DFT results

## RhPd3 intermetallic (Pm-3m)
HSE12s results
electronic density of states near the Fermi level (within about 0.4 eV): 1.021 states/eV per atom

## ordered Zr1.5Ti1.5TaSi4 (Pm)
PBEsol results
electronic density of states near the Fermi level (within about 0.4 eV): 0.470 states/eV per atom

## zirconium oxide (Zr3O) (P6_322), Pd incorporated on the Zr sublattice, 1 out of 18
r2SCAN+SOC results
electronic density of states near the Fermi level (within about 0.4 eV): 0.630 states/eV per atom

## Zr6RuBi2 (P31m), neutral Ru-on-Bi antisite, 27-atom cell
r2SCAN results
electronic density of states near the Fermi level (within about 0.4 eV): 0.917 states/eV per atom

## Nb2Mn3Ge (P63/mmc)
LDA results
electronic density of states near the Fermi level (within about 0.4 eV): 1.176 states/eV per atom
spin polarisation near the Fermi level: 41.59 %
highest spin moment of any atom: 1.014 μB

## Ga6N2PAs3 (P1), neutral Ga vacancy (site 5 of 6), 24-atom simulation cell
PBEsol results
electronic density of states near the Fermi level (within about 0.4 eV): 0.247 states/eV per atom

## B2 RhIn, Ta incorporated on the Rh sublattice, 12.5% Ta doping
HSE06 results
electronic density of states near the Fermi level (within about 0.4 eV): 0.436 states/eV per atom

## zirconium niobium molybdenum boride (ZrNb2MoB4) (C2/m)
PBEsol results
electronic density of states near the Fermi level (within about 0.4 eV): 0.257 states/eV per atom

## CoAl11 intermetallic (P-3m1), neutral B in an interstitial position, 48-atom simulation cell
MS0 results
remark: doubtful: the cells may be in different spin or electronic states, so their differences needn't come from the stated change
electronic density of states near the Fermi level (within about 0.4 eV): 0.407 states/eV per atom
spin polarisation near the Fermi level: -9.21 %
highest spin moment of any atom: 1.298 μB

## YAg6Al4 intermetallic (P-6m2)
LDA results
electronic density of states near the Fermi level (within about 0.4 eV): 0.342 states/eV per atom

## Ta2Te3 (P21/m)
PBEsol results
electronic density of states near the Fermi level (within about 0.4 eV): 0.405 states/eV per atom

## auricupride (AuCu3), Rh incorporated on the Cu sublattice, 4.17% Rh doping
r2SCAN results
electronic density of states near the Fermi level (within about 0.4 eV): 0.299 states/eV per atom

## LaMnNP (P4/nmm), Hf incorporated on the La sublattice, 1 out of 8
r2SCAN results
electronic density of states near the Fermi level (within about 0.4 eV): 0.238 states/eV per atom
spin polarisation near the Fermi level: 1.57 %
total spin moment per cell: 15.18 μB
highest spin moment of any atom: 2.142 μB

## nickel zinc arsenide (NiZnAs) (P4/nmm), neutral Ni self-interstitial, 24-atom simulation cell
LDA results
electronic density of states near the Fermi level (within about 0.4 eV): 0.471 states/eV per atom

## Hf3AuN (Pm-3m)
MVS results
electronic density of states near the Fermi level (within about 0.4 eV): 0.481 states/eV per atom

## Hf2Ni2Sn intermetallic (P4_2/mnm), (1 0 0)-oriented surface, 10.5 Å thick film
r2SCAN results
electronic density of states near the Fermi level (within about 0.4 eV): 0.618 states/eV per atom

## FeNi5 (Amm2), Au substituting for Fe, 1 in 6
PBEsol results
electronic density of states near the Fermi level (within about 0.4 eV): 1.238 states/eV per atom
spin polarisation near the Fermi level: -60.72 %
total spin moment per cell: 31.85 μB
highest spin moment of any atom: 2.686 μB

## PtAg15 (P-6m2)
SG4 results
electronic density of states near the Fermi level (within about 0.4 eV): 0.311 states/eV per atom

## Y2ZnIn intermetallic (Fm-3m), neutral H in an interstitial position, 32-atom simulation cell
r2SCAN+D3(BJ)-ATM+SOC results
electronic density of states near the Fermi level (within about 0.4 eV): 0.565 states/eV per atom

## scandium copper silicide (ScCu2Si2) (I4/mmm)
LDA results
electronic density of states near the Fermi level (within about 0.4 eV): 0.253 states/eV per atom

## barium magnesium aluminum germanide (Ba2MgAl3Ge4) (C222), Cd incorporated on the Al sublattice (5-fold site), 1 out of 9
PBEsol results
electronic density of states near the Fermi level (within about 0.4 eV): 0.296 states/eV per atom

## Ca2AuAg (Fm-3m)
MS0 results
electronic density of states near the Fermi level (within about 0.4 eV): 0.589 states/eV per atom

## hafnium zinc nitride (Hf4ZnN2) (P2_1/m), neutral N self-interstitial, 28-atom simulation cell
HISS results
electronic density of states near the Fermi level (within about 0.4 eV): 0.202 states/eV per atom

## B20 NiSi (P213)
HSE06 results
electronic density of states near the Fermi level (within about 0.4 eV): 0.246 states/eV per atom